First-principles data

* Sr<sub>2</sub>ZnBiAs in P2<sub>1</sub>/m: r2SCAN+rVV10 shifted to the HSE06 gap refractive index at 589 nm (along b) 3.87, refractive index at 589 nm (at 29° from c) 3.92, refractive index at 589 nm (at 13° from a) 4.28